DFT results

Crystal	Case	Theory	Remark	Result
InGaZnO₄ (amorphous, low density, 5.24 g/cm³)	O atom (bonded to 2 In and 1 Ga at 1.83 to 2.13 Å) (the higher in coupling of 2 such), defect-free, quenched sample 1	r2SCAN with semicore states	such values missed their lab check; a learned potential made the glass	NQCC C_Q for ¹⁷O 4.72 MHz
non-crystalline In₂O₃	O atom (bonded to 4 In; 3.37 Å from the defect) at interstitial H (charge +1; as a hydroxyl; nearest metals In at 2.6 Å, In at 2.8 Å, In at 2.9 Å, In at 3.2 Å and In at 3.3 Å)	r2SCAN meta-GGA	such values missed their lab check; a learned potential made the glass	NQCC C_Q for ¹⁷O -1.07 MHz; electric field gradient asymmetry parameter 0.86
amorphous indium gallium zinc oxide with an atomic ratio of In:Ga:Zn = 5:1:3	O atom (bonded to 3 In; to 4 In without the defect; 3.58 Å from the defect) at an O vacancy holding one H (charge -1; as H on metal; the missing O was bonded to 3 In and 1 Zn; nearest metals In at 1.9 Å, Zn at 2.3 Å, In at 2.3 Å, In at 2.5 Å and In at 3.7 Å)	r2SCAN meta-GGA	such values missed their lab check; a learned potential made the glass; it may ionize in a larger cell; metals trap two of the electrons, and in HSE06 such forms are almost never as stable as charge +1; the sign means little, as η is near 1	NQCC C_Q for ¹⁷O 3.78 MHz; electric field gradient asymmetry parameter 0.93
amorphous indium gallium zinc oxide with an atomic ratio of In:Ga:Zn = 2:1:1	O atom (bonded to 4 In; 3.60 Å from the defect) at interstitial H (charge +1; as a hydroxyl; nearest metals Zn at 2.5 Å, In at 2.5 Å, In at 2.6 Å, Ga at 2.7 Å and In at 3.1 Å)	HSE06 on r2SCAN geometries	such values missed their lab check; a learned potential made the glass; the sign means little, as η is near 1	NQCC C_Q for ¹⁷O 2.58 MHz